Simulation summary

- indium gallium zinc oxide (R3m), substitutional Fe impurity at the In site (Fe$_{\mathrm{In}}$), ordered cell, q = +2, 3 unpaired spins, no phonon-electron scattering, isotropic average: PBEsol (partly with r2SCAN force constants) + T-matrix and Boltzmann transport (remark: the same calculation in r2SCAN missed its lab check on dopants that give free carriers; the defect's scattering is probably a little low; leaves out scattering by the defect's spin or reorientation; the change in the bonds probably reaches beyond the atoms calculated; the real, disordered material conducts heat much less well) defect concentration giving Δκ$_{L}$/κ$_{L}$,0 = −10% at 300 K 3.4e+19 per cm³, defect concentration giving Δκ$_{L}$/κ$_{L}$,0 = −50% at 300 K 6.5e+20 per cm³
- polar orthorhombic (Pca21) Hf0.5Zr0.5O2 with La on 6.25% of the cation sites and compensating vacancies on 1.56% of the O sites, (111) film at 0% biaxial strain, one quasi-random Hf15Zr15La2O63 cell, single domain, axis 1 the long one and 3 along the polarization as counted from fluorite: r2SCAN+rVV10 (remark: not checked against measurements) effective thin-film piezoelectric coefficient d$_{33}$,f (substrate-clamped, along the surface normal) -3.55 pm/V
- AlH(CH3)2F adsorbed on Al/Ir-terminated IrAl(110): rev-vdW-DF2 (remark: this method missed its lab check; a bond is so stretched that an adsorbate may be little more than its pieces; some starts fell apart, so it may be short-lived) reaction energy to form it from solid aluminum and gaseous CH$_{4}$, HF and H$_{2}$ -2.69 eV
- clean Si(001)-(2×1), reaction AsH2C(CH3)3(g) → AsHC(CH3)3* + H* (dissociative adsorption; AsHC(CH3)3 goes to the Si atom and H to the Ge atom) at neighbouring atoms of two dimers in one row (bare Si and bare Ge), A = 2.36 nm² per surface cell: r2SCAN+rVV10 (remark: not checked against measurements; a state with two lone dangling bonds may have a lower, spin-polarized form) ΔE$_{rxn}$ from the separated reactants to the product -2.03 eV
- the reaction NbBr5* → NbBr4* + Br* on Si-terminated NbSi2(10-12): harmonic transition-state theory on RPBE//rev-vdW-DF2 (remark: it probably has a faster way to split) log₁₀ of the forward rate constant k$_{f}$ (s⁻¹) at 200 °C 11.5, log₁₀ of the forward rate constant k$_{f}$ (s⁻¹) at 300 °C 11.7, log₁₀ of the forward rate constant k$_{f}$ (s⁻¹) at 400 °C 11.8, log10 k$_{b}$ (s⁻¹ per site, unit coverages) at 300 °C 2.4, common logarithm of the reaction probability per molecule striking the surface from the gas at 300 °C 0.0
- the reaction Al(CH3)2I* → Al(CH3)I* + CH3* on Mo(110): rev-vdW-DF2 (remark: this method missed its lab check; no saddle was found on the path; a reactant or product has no intact minimum; further bonds break past the saddle) apparent activation energy along the proposed path, relative to the reactant in the gas phase -0.85 eV
- silicon, substitutional Sb dopant adjacent to the Si self-interstitial (Sb$_{\mathrm{Si}}$–Si$_{\mathrm{i}}$), charge 0, spin 1/2, about Cs symmetry, nucleus: Si with 4 Si at 2.33 to 2.40 Å, 3.21 Å from the atom with the most spin, mean of 2 alike: PBEsol on HSE06 geometries (remark: the isotropic part lacks core polarization) isotropic HFCC of ²⁹Si -19.5 MHz, ²⁹Si anisotropic hyperfine parameter b (with A∥ = a + 2b) -0.95 MHz
- wurtzite-type GaN with lutetium substituted on 16.7% of the cation sites, film orientation (0001), +1% biaxial strain, single quasi-random Ga$_{40}$Lu$_{8}$N$_{48}$ supercell, lowest unconstrained path located for switching 48 formula units: r2SCAN+rVV10 transition-state volume per cation 24.72 Å³, (c/a)_TS 1.592, calculated energy gap (at the transition state) 2.1 eV